DFT results

* Ru(0001) + 1.0 O nm⁻² (terrace), etch step *RuO + *O → RuO2(g) (the Ru is an adatom, and takes O from the terrace), lateral cell area of 1.01 nm²: rev-vdW-DF2//r2SCAN+rVV10 (remark: not checked against measurements; a structure isn't fully relaxed; its electronic state is in doubt; the open-shell product is less sure) ΔE_rxn including desorption of the products 5.18 eV, reaction energy of the product desorption step 4.78 eV, energy to desorb the gaseous product from its lowest-energy adsorbed form found 4.97 eV
* alpha-quartz silica in P3221, (B_Si–Ga_Si) defect complex, charge -1, spin 1/2, about C1 symmetry, nucleus: Si with 4 O at 1.59 to 1.63 Å, 3.77 Å from the atom with the most spin: HSE (remark: the isotropic part lacks core polarization) ²⁹Si A-tensor principal component of least magnitude -0.07 MHz, intermediate-magnitude principal value of the ²⁹Si hyperfine tensor 0.72 MHz, ²⁹Si HF tensor principal value A_ii (largest in magnitude) 0.82 MHz
* Si0.5Ge0.5(100)-(2×1), with one H on each dimer atom, C atom (in CH3; bonded to 3 H, and to Si of the surface; one of 2 alike) of reacted InMe3 (split into CH3In (on Ge) and 2 × CH3 (on Si)), coverage 0.82 per nm²: HSE06 ΔSCF on r2SCAN+rVV10 geometries (remark: not checked against measurements; one random arrangement of the alloy; other products may be lower) C 1s BE shift relative to C coordinated to 3 H and one In in trimethylindium (TMI) vapor -0.35 eV
* otherwise H-covered Si(001)-2×1, gain peak (mostly the Si-H stretch of SiH bonded to three Si) in the infrared difference spectrum (after less before, reacting groups only, field normal to the surface, 20 cm-1 line width) of the step Si2H6(g) → Si2H5* + H* (at the two atoms of one dimer (bare Si and bare Si)), 2.4 nm² cell: r2SCAN+rVV10 (remark: the product may have lower forms) harm. freq. 2154 cm-1